DFT results

Crystal & Symmetry & System & Method & Remark & Result & measured \\
\hline
CrIr$_3$ & Pmmn & neutral Ir vacancy defect (site 1 of 2), 32-atom cell, Cr-rich & PET-OMat-S (machine-learned potential) & - & E$_f$ 1.95 eV & - \\
Mg$_5$Rh$_4$Ga$_2$ & P$\bar{1}$ & neutral Ga vacancy defect, 33-atom cell & DFT (r2SCAN) & - & average DOS within approximately ±0.4 eV of the Fermi level 0.305 states/eV per atom & - \\
Y$_2$CS & R$\bar{3}$m & neutral C on the S site, 28-atom cell, from the pure elements & PET-OMat-S (machine-learned potential) & - & E$_f$ 5.90 eV & - \\
Y$_2$PdGa & Fm$\bar{3}$m & (110) facet, 5.0 Å film & r2SCAN+D3(BJ)-ATM & - & E$_{surf}$ 1.20 J/m^2 & - \\
MgCdZn3Te5 & - & (010) film, about 9 Å thick (on the ordered crystal's own axes), with S for the outermost Te & hybrid DFT (HSE06) & - & IP 5.97 eV & - \\
AuAgIn$_4$ & P4/mmm & neutral Au on the In site, 24-atom cell, from the pure elements & DFT (r2SCAN) & doubtful & E$_f$ 0.37 eV & - \\
MnPd2Ga & I4/mmm & (100) surface, 4.0 Å film & DFT-PBEsol & - & average DOS within approximately ±0.2 eV of the Fermi level 0.462 states/eV per atom; spin polarisation near the Fermi level 1.22 %; largest atomic spin magnetic moment 4.155 Bohr magnetons & - \\
CaYPd6 & P-6m2 & neutral Ca-on-Y antisite, 48-atom cell, from the pure elements & TM & doubtful: it includes the strain energy of another functional's geometry & E$_f$ 1.61 eV & - \\
Zr$_5$MnSb$_2$ & I4/mcm & - & DFT (r2SCAN) & doubtful & E$_f$ -0.60 eV atom⁻¹ & - \\
Sr$_4$Ir$_3$PtSi$_4$ & I$\bar{4}$2m & - & PET-MAD-S 1.6 (machine-learned potential) & - & mean atomic volume 25.6 Å³/atom & - \\
BaHfAs$_2$ & P6$_3$/mmc & (11$\bar{2}$0) facet, 10.0 Å film & DFT-PBEsol & - & theoretical E$_{gap}$ 0.00 eV & - \\
Y$_2$RhSn & P2$_1$/m & (010) facet, 7.7 Å film & TM & - & average DOS within approximately ±0.2 eV of the Fermi level 0.707 states/eV per atom & - \\
sphalerite (ZnS) & - & Sn atom occupying a Zn lattice site, 1 in 16 & hybrid DFT (HSE06) & - & theoretical largest eigenvalue gap in the neighborhood of the Fermi level 1.885 eV; theoretical energy of the lowest unoccupied state relative to the highest occupied state 1.885 eV & undoped ZnS (zincblende, F-43m): band gap 3.68 eV (300 K) \\
Bi2STeCl2 & P3m1 & O substituting for Cl (site 1 of 2), 1 in 8 & HSE06+D3(BJ) & - & theoretical energy of the lowest unoccupied state relative to the highest occupied state 0.000 eV & - \\
Al$_8$AsP$_3$Sb$_4$ & C2 & - & DFT (r2SCAN) & - & directionally averaged hole effective mass (harmonic mean) 0.311 m₀; mixing enthalpy with respect to I$\bar{4}$2d Al$_2$AsSb and I$\bar{4}$2d Al$_2$PSb 1.337 meV atom⁻¹ & - \\
ZrTaTiWC$_4$ & Cm & - & hybrid DFT (HSE06) & - & isotropic aggregate V$_P$ 7.590 km s⁻¹; aggregate shear-wave velocity V$_S$ 4.566 km s⁻¹; Debye temperature from elastic constants 677.5 K & - \\
Sc$_2$Zn$_2$O$_5$ & P$\bar{3}$m1 & (10$\bar{1}$0) facet, 5.5 Å film & r2SCAN+D3(BJ)-ATM & - & theoretical E$_{gap}$ 2.27 eV & - \\
PbBi2Po4 & R-3m & neutral Bi interstitial, 28-atom cell & hybrid DFT (HSE06) & - & theoretical largest eigenvalue gap in the neighborhood of the Fermi level 0.238 eV; theoretical energy of the lowest unoccupied state relative to the highest occupied state 0.000 eV & - \\
Sc$_2$TiRu$_3$Si$_3$ & Amm2 & - & DFT-PBEsol & - & theoretical E$_{gap}$ 0.00 eV & - \\
In$_2$S$_2$Se & I4$_1$md & Po atom occupying a S lattice site, 1 in 16 & DFT-PBEsol & - & ΔE$_{sub}$ 0.85 eV & - \\
La$_2$Cu$_2$Ga & Immm & (100) facet, 4.3 Å film & DFT (r2SCAN) & - & E$_{surf}$ 1.02 J/m^2 & - \\
Fe$_5$Co$_6$Al & - & (001)-oriented film, about 12 Å thick ({110} on the underlying cubic axes), with Ir for the outermost Co & DFT-PBEsol & - & total magnetic moment per atom 1.75 μ_B/atom & - \\
Hg$_2$ZnS$_3$ & Cmc2$_1$ & (010) facet, 3.5 Å film & r2SCAN+D3(BJ)+SOC & doubtful: it includes the strain energy of another functional's geometry & E$_{surf}$ 0.34 J/m^2 & - \\
MgZn$_7$S$_4$Se$_4$ & Cm & Te atom occupying a S lattice site (site 2 of 4), 1 in 8 & DFT (r2SCAN) & - & unit-cell edge length a 14.67 Å; length of lattice vector b 3.966 Å; c-axis lattice parameter 13.71 Å; doped-site bond distance d$_{avg}$, averaged over the 4 nearest neighbours 2.590 Å; volume change per atom 2.470 % & - \\
Mg$_8$Ga & I4/mmm & (001) facet, 4.4 Å film & WC & - & work function Φ 2.87 eV & - \\
NiTa2F12 & P-1 & sheet, 2 layers & LDA+U & - & total magnetic moment per atom 0.13 μ_B/atom & - \\
Hf$_3$TaSe$_8$ & P$\bar{3}$m1 & neutral Ta self-interstitial, 36-atom cell, from the pure elements & HSE06+D3(BJ) & doubtful: it includes the strain energy of another functional's geometry & E$_f$ 1.13 eV & - \\
CaSn2Te3 & Immm & (010) surface, 9.4 Å film & HSE03 & - & CBM depth below vacuum 3.45 eV & - \\
V$_{12}$AuSi$_3$ & Pmmm & Mn atom occupying a vanadium lattice site (site 4 of 5), 1 in 24 & DFT (r2SCAN) & - & average DOS within approximately ±0.4 eV of the Fermi level 1.082 states/eV per atom & - \\
InGa$_3$TeSe$_2$S & Pm & - & r2SCAN+D3(BJ) & - & mean atomic volume 26.5 Å³/atom & - \\
chalcopyrite LiAlTe$_2$ & - & (110) facet, 15.7 Å film & hybrid DFT (HSE06) & - & CBM depth below vacuum 3.33 eV & - \\
Hf$_2$WGa$_2$ & P4/mbm & - & DFT-PBEsol & - & average DOS within approximately ±0.4 eV of the Fermi level 0.566 states/eV per atom & - \\